optB88-vdW gives the (001) Cu₂Au₄Sr₃ surface [C2/m, monoclinic] (slab thickness = 8.4 Å) (remark: doubtful: it includes the strain energy of another functional's geometry) a surface energy σ of 0.73 J/m².
HISS+SOC gives the (010) Sc₂YLaO₆ surface [Pmn2₁, orthorhombic] (slab thickness = 11.5 Å) (remark: doubtful: it includes the strain energy of another functional's geometry) a surface energy σ of 1.34 J/m².
PET-OMAD-S (machine-learned potential) gives the (10-10) Ir₃VCa₂ surface [P6₃/mmc, hexagonal] (slab thickness = 9.5 Å) a surface energy σ of 1.51 J/m².
PET-OMAD-S (machine-learned potential) gives the (100) surface of SrAu2ZnSn [I-4m2] (8.8 Å film) a surface energy σ of 0.76 J/m².
DFT-r2SCAN gives the (11-20) Ni₂CoRu surface [R-3m, rhombohedral] (slab thickness = 6.3 Å) (remark: doubtful: it includes the strain energy of another functional's geometry) a surface energy σ of 2.38 J/m².
DFT-PBEsol gives the (10-10) In₅Sr surface [P6/mmm, hexagonal] (slab thickness = 17.9 Å) a surface energy σ of 0.72 J/m².
DFT-PBEsol predicts that the (100) MoSc₂Si₂ surface [P4/mbm, tetragonal] (slab thickness = 10.0 Å) has a surface energy σ of 2.41 J/m².
DFT-r2SCAN predicts that the (001) surface of TaPt2 [Cmcm] (9.5 Å film) has a surface energy σ of 1.98 J/m².
DFT (LDA) gives the (311) L12 AlPt₃ surface (slab thickness = 7.0 Å) (remark: doubtful: it includes the strain energy of another functional's geometry) a surface energy σ of 2.34 J/m².
DFT-HSE06 gives the (100) surface of Pd7CuP2 [I4/mmm] (3.9 Å film) (remark: doubtful: it includes the strain energy of another functional's geometry) a surface energy σ of 1.14 J/m².
SevenNet-0+D3(BJ) (machine-learned potential) predicts that the (010) double perovskite TiNd₂MgO₆ surface (slab thickness = 5.6 Å) has a surface energy σ of 1.47 J/m².
r2SCAN+D3(BJ) gives the (001) calcium diselenite surface [C2/c, monoclinic] (slab thickness = 5.4 Å) a surface energy σ of 0.36 J/m².
DFT-HSE06 gives the (001) scheelite-type potassium perruthenate surface (slab thickness = 12.6 Å) (remark: doubtful: it includes the strain energy of another functional's geometry) a surface energy σ of 0.12 J/m².
DFT-PBEsol predicts that the (111) Ni₆BSn₂ surface [Fm-3m, cubic] (slab thickness = 13.0 Å) has a surface energy σ of 1.45 J/m².
DFT-HSE06 predicts that the (100) Sn₂Pd₂Ba surface [P4/nmm, tetragonal] (slab thickness = 4.7 Å) (remark: doubtful: it includes the strain energy of another functional's geometry) has a surface energy σ of 0.71 J/m².
DFT-HSE06 gives the (100) ordered Hg₀.₆Zn₀.₄Te surface [I-4m2, tetragonal] (slab thickness = 4.5 Å) a surface energy σ of 0.13 J/m².
MACE-MPA-0 (machine-learned potential) predicts that the (010) Al₃NiY surface [Pnma, orthorhombic] (slab thickness = 4.0 Å) has a surface energy σ of 1.34 J/m².
DFT-HSE06 predicts that the (100) NiSrGe₂ surface [Cmmm, orthorhombic] (slab thickness = 10.3 Å) (remark: doubtful: it includes the strain energy of another functional's geometry) has a surface energy σ of 0.89 J/m².
HISS+SOC predicts that the (100) Cd₂MgSe₃ surface [C2/m, monoclinic] (slab thickness = 11.8 Å) (remark: doubtful: it includes the strain energy of another functional's geometry) has a surface energy σ of 0.58 J/m².
DFT-r2SCAN predicts that the (110) surface of CsYHgSe3 [Cmcm] (4.1 Å film) has a surface energy σ of 0.45 J/m².
DFT-HSE06 predicts that the (100) copper germanium selenide surface [Cmc2₁, orthorhombic] (slab thickness = 5.8 Å) has a surface energy σ of 0.18 J/m².
DFT-HSE06 predicts that the (010) surface of ScO2 [C2/m] (8.4 Å film) has a surface energy σ of 1.48 J/m².
PET-MAD-S 1.6 (machine-learned potential) predicts that the (100) Al₂CaTe₄ surface [I422, tetragonal] (slab thickness = 12.0 Å) has a surface energy σ of 0.14 J/m².
DFT-HSE06 predicts that the (100) Hf₅C₄N surface [C2/m, monoclinic] (slab thickness = 9.4 Å) (remark: doubtful: it includes the strain energy of another functional's geometry) has a surface energy σ of 4.43 J/m².